Calculated properties

- ZrF4 [P42/m]: an optimally tuned hybrid (PBE-based) SR exact-exchange weight from optimal tuning 41.9 %, spatial spread of the Wannier orbital on which the hybrid functional is tuned 0.58 Å²
- MgHg2Cd2Te5 [Cm]: an optimally tuned hybrid (PBE-based) SR exact-exchange weight from optimal tuning 30.5 %, spatial spread of the Wannier orbital on which the hybrid functional is tuned 3.83 Å²
- ScGaO3 [P63cm]: an optimally tuned hybrid (PBE-based) SR exact-exchange weight from optimal tuning 26.8 %, spatial spread of the Wannier orbital on which the hybrid functional is tuned 1.09 Å²
- Te2O5 [P21]: an optimally tuned hybrid (PBE-based) SR exact-exchange weight from optimal tuning 24.6 %, spatial spread of the Wannier orbital on which the hybrid functional is tuned 0.92 Å²
- triclinic Hf₇SiO₁₆ [P1]: an optimally tuned hybrid (PBE-based) SR exact-exchange weight from optimal tuning 29.6 %, spatial spread of the Wannier orbital on which the hybrid functional is tuned 0.98 Å²
- Ba4Hf3O10 [I4/mmm]: an optimally tuned hybrid (PBE-based) SR exact-exchange weight from optimal tuning 25.2 %, spatial spread of the Wannier orbital on which the hybrid functional is tuned 1.55 Å²
- trigonal BaCu₂GeS₄ [P3₁21]: an optimally tuned hybrid (PBE-based) SR exact-exchange weight from optimal tuning 26.7 %, spatial spread of the Wannier orbital on which the hybrid functional is tuned 0.69 Å²
- Ca2HfO4 [Pbam]: an optimally tuned hybrid (PBE-based) SR exact-exchange weight from optimal tuning 28.5 %, spatial spread of the Wannier orbital on which the hybrid functional is tuned 1.15 Å²
- orthorhombic ordered InAs₀.₂₅P₀.₇₅ [Amm2]: an optimally tuned hybrid (PBE-based) SR exact-exchange weight from optimal tuning 22.3 %, spatial spread of the Wannier orbital on which the hybrid functional is tuned 3.56 Å²
- sphalerite zinc selenide: an optimally tuned hybrid (PBE-based) SR exact-exchange weight from optimal tuning 33.6 %, spatial spread of the Wannier orbital on which the hybrid functional is tuned 3.02 Å²
- monoclinic Cd₃Te₂Se [Cc]: an optimally tuned hybrid (PBE-based) SR exact-exchange weight from optimal tuning 35.1 %, spatial spread of the Wannier orbital on which the hybrid functional is tuned 3.37 Å²
- orthorhombic K₂NaAlAs₂ [Ibam]: an optimally tuned hybrid (PBE-based) SR exact-exchange weight from optimal tuning 31.5 %, spatial spread of the Wannier orbital on which the hybrid functional is tuned 3.35 Å²
- rhombohedral Ca₂Hf₇O₁₆ [R3̄]: an optimally tuned hybrid (PBE-based) SR exact-exchange weight from optimal tuning 28.3 %, spatial spread of the Wannier orbital on which the hybrid functional is tuned 1.07 Å²
- triclinic ordered Ag₂Te₀.₅Se₂.₅ [P1]: an optimally tuned hybrid (PBE-based) SR exact-exchange weight from optimal tuning 27.2 %, spatial spread of the Wannier orbital on which the hybrid functional is tuned 2.42 Å²
- tetragonal TlYTe₄ [P4/nbm]: an optimally tuned hybrid (PBE-based) SR exact-exchange weight from optimal tuning 25.5 %, spatial spread of the Wannier orbital on which the hybrid functional is tuned 5.01 Å²
- NaInNb(PO4)3 [R3c]: an optimally tuned hybrid (PBE-based) SR exact-exchange weight from optimal tuning 34.2 %, spatial spread of the Wannier orbital on which the hybrid functional is tuned 1.48 Å²